[r²SCAN+rVV10] α-cristobalite SiO2(101) at a hydroxyl coverage of 4.9 nm⁻² (one OH per silanol Si), reaction O-H* + SiHMe(OEt)2 → O-SiHMe(OEt)* + EtOH (first ligand exchange), 1.63 nm² cell (remark: not checked against measurements): reactant adsorption energy (negative if bound) = -1.09 eV, net energy change from isolated reactants to isolated products = -0.60 eV, reaction energy ΔE at the best site sampled, with reactants and products at infinite separation = -0.67 eV, pre-desorption reaction energy E_rxn (vs. separated reactants) = -1.05 eV, ΔE for desorption of the volatile product = 0.45 eV
[ωB97M-V//r²SCAN+rVV10 with a CCSD(T) cluster correction] Ge(100)-(2×1):OH,H with one OH and one H per dimer and the OH groups aligned along one side of the row, reaction O-H* + AlMe2(OiPr) → O-AlMe(OiPr)* + CH4 (first ligand exchange), 1.28 nm² cell (remark: not checked against measurements): adsorption energy before reaction (negative if bound) = -1.96 eV, E(separated products) − E(separated reactants) = -2.11 eV, pre-desorption reaction energy, from separated reactants to adsorbed products = -2.30 eV, energy cost of desorbing the gaseous product from the surface = 0.18 eV
[HSE06-D3(BJ)//r²SCAN+rVV10 with a CCSD(T) cluster correction] Si(111), with one Cl on each top Si atom, etch step Br2(g) → 2 Br (near the surface, with no covalent bond to it), with none of the surface's bonds parted (the first reaction of Br2 near the Si-Si back bond of (*Si)3SiCl), 1.15 nm² cell (remark: not checked against measurements): adsorption energy before reaction (negative if bound) = -0.24 eV